Computed values

With DFT-PBEsol, we obtain for SbNO (Cc) (+1% biaxial strain in the (001) plane, other dimensions held) an energy difference ΔE with respect to the unstrained lattice of 0.579 meV per atom and an average in-plane normal stress (+ tensile, − compressive) of 0.457 GPa.

With DFT (LDA), we obtain for delafossite LaCuO₂ (R3̄m) (+3% [112̄0] uniaxial strain) an energy difference ΔE with respect to the unstrained lattice of 5.934 meV per atom and a uniaxial stress σ (positive in tension) of 3.680 GPa.

With DFT (LDA), we obtain for B1 LiF ((110) biaxial strain, ε = +0.8%) an energy difference ΔE with respect to the unstrained lattice of 0.241 meV per atom and an average in-plane normal stress (+ tensile, − compressive) of 1.464 GPa.

Calculations on monoclinic ordered Mg₀.₂₅Cd₀.₂₅Zn₀.₅Te₀.₂₅Se₀.₇₅ (Cm) (+0.75% [010]/[001] shear strain) with PET-MAD-S 1.6+D3(BJ) (machine-learned potential) yield an energy difference ΔE with respect to the unstrained lattice of 0.084 meV per atom and a shearing stress (τ) of 0.157 GPa.

Calculations on orthorhombic ordered Ga₀.₇₅Al₀.₂₅P₀.₂₅As₀.₇₅ (Pmm2) (+0.75% [010] uniaxial strain) with DFT (LDA) yield an energy difference ΔE with respect to the unstrained lattice of 0.442 meV per atom and a uniaxial stress σ (positive in tension) of 0.890 GPa.

With r²SCAN+SOC, we obtain for tetragonal AcSBr (P4/nmm) (-1.2% [001] uniaxial strain) an energy difference ΔE with respect to the unstrained lattice of 1.133 meV per atom and a uniaxial stress σ (positive in tension) of -0.946 GPa.

With DFT-PBEsol, we obtain for tetragonal AgGaTe₂ (I4̄2d) (-2.25% [110] uniaxial strain, lateral dimensions fixed) an energy difference ΔE with respect to the unstrained lattice of 3.846 meV per atom and a uniaxial stress σ (positive in tension) of -1.863 GPa.

With DFT-PBEsol, we obtain for orthorhombic Be₄SO₃ (Amm2) ((001) biaxial strain, ε = -2%) an energy difference ΔE with respect to the unstrained lattice of 7.458 meV per atom and an average in-plane normal stress (+ tensile, − compressive) of -6.952 GPa.